| Compound | System | Method | Remark | Plane-resolved DOS at E = EF in cation plane no. 1 [per eV per cation] | Plane-resolved DOS at E = EF in cation plane no. 2 [per eV per cation] | Plane-resolved DOS at E = EF in cation plane no. 3 [per eV per cation] | Plane-resolved DOS at E = EF in cation plane no. 4 [per eV per cation] | Plane-resolved DOS at E = EF in cation plane no. 5 [per eV per cation] | Plane-resolved DOS at E = EF in cation plane no. 6 [per eV per cation] |
|---|---|---|---|---|---|---|---|---|---|
| shorted capacitor of tetragonal (P4mm) BaTiO3 (001) on SrO-ended SrRuO3(001) and under TiN(001) | 17 cation planes thick, ending in TiO2, cubic perovskite SrRuO3 and rock-salt TiN strained to fit the film, abrupt single-domain model, polarized away from the top interface, planes counted from the interface that the polarization points away from | r²SCAN+rVV10 | not checked against measurements; the top electrode is strained by up to 6.1% | 0.19 | 0.0021 | 0.012 | 0.00016 | 0.0019 | 2.3e-05 |
| shorted metal-insulator-metal capacitor with TaC(110) electrodes and a wurtzite AlN(0001) dielectric | 8 cation monolayers, rocksalt TaC epitaxially strained to the film, atomically sharp interfaces, monodomain, layers counted along P | r²SCAN+rVV10 | not checked against measurements; an electrode reconstructed | 0.0042 | 0.00044 | 4.5e-05 | 8.1e-06 | 4.6e-05 | 0.00029 |
| shorted TiC/PbZr0.5Ti0.5O3/TiC ferroelectric capacitor (tetragonal P4mm film, all layers (001)-oriented) | 17 cation planes thick, ending in PbO, ordered alloy, rock-salt TiC strained to fit the film, abrupt single-domain model, planes counted from the interface that the polarization points away from | r²SCAN+rVV10 | not checked against measurements; the electrode is strained by up to 7.7% | 0.0044 | 0.00052 | 4.6e-05 | 6.6e-06 | 2.1e-06 | 2.3e-07 |
| wurtzite-phase Ga0.67Sc0.33N (0001) layer between two grounded Ir-terminated IrAl (001) contacts | t = 8 cation planes, ordered alloy with the scarcer cation in zigzag chains, IrAl (CsCl structure) with in-plane lattice set to the film's, abrupt interfaces, single ferroelectric domain, plane index counted from the interface P is directed away from | r²SCAN+rVV10 | not checked against measurements | 0.033 | 0.0031 | 0.00051 | 0.00011 | 0.00028 | 0.0033 |
| short-circuited Mo(110)/Pca2_1-Hf0.5Zr0.5O2(001)/Mo(110) heterostructure | film of 8 cation layers, cation-ordered alloy, lattice-matched bcc Mo, sharp interfaces and a single domain, cubic fluorite as the P = 0 reference, upward polarization, one extra O atom between bottom-counted cation planes 5 and 6, areal density (1/79) Å⁻², no net charge in the cell, plane numbering starting at the interface P points away from | r²SCAN+rVV10 | not checked against measurements; the added atom left the layer that it was put in; the defect may be spread over several sites | 0.087 | 0.0041 | 0.00022 | 1.8e-05 | 4e-05 | 0.00049 |
| a shorted capacitor of polar (Pca21) HfO2 (001) between W(110) electrodes | 8 cation planes thick, bcc W strained to fit the film, abrupt single-domain model, polarization counted from cubic fluorite, with 1 O added for each outermost cation at its top interface, polarized away from the top interface, planes counted from the interface that the polarization points away from | r²SCAN+rVV10 | not checked against measurements | 0.028 | 0.0016 | 0.00013 | 8.4e-06 | 5.2e-05 | 0.00065 |
| wurtzite Al0.67Sc0.33N(0001) thin-film capacitor with its top and bottom Mo(110) electrodes shorted together | 8 cation planes thick, ordered alloy with zigzag chains of the rarer cation, bcc Mo strained to fit the film, abrupt single-domain model, with W in place of the metal of the electrode's first plane at its top interface, polarized toward the top interface, planes counted from the interface that the polarization points away from | r²SCAN+rVV10 | not checked against measurements | 0.035 | 0.0038 | 0.00047 | 7.6e-05 | 0.00022 | 0.0010 |
| wurtzite AlN(0001) thin-film capacitor with its top and bottom Pt(111) electrodes shorted together | 8 cation planes thick, fcc Pt strained to fit the film, single domain, with 1/3 F added for each outermost cation at its top interface, polarized toward the top interface, planes counted from the interface that the polarization points away from | r²SCAN+rVV10 | not checked against measurements; an electrode reconstructed | 0.0062 | 0.0011 | 0.00012 | 1.3e-05 | 1.5e-05 | 0.00014 |
| IrO2/o-Hf0.5Zr0.5O2/IrO2 stack in short circuit ((001)-oriented Pca2_1 film, O-terminated (100) electrodes) | 8 cation planes thick, ordered alloy, rutile IrO2 strained to fit the film, abrupt single-domain model, polarization counted from cubic fluorite, with 1/2 O removed and 1/2 F added for each outermost cation at its top interface, polarized away from the top interface, planes counted from the interface that the polarization points away from | r²SCAN+rVV10 | not checked against measurements | 0.031 | 0.0015 | 0.00015 | 1e-05 | 1.4e-05 | 0.00017 |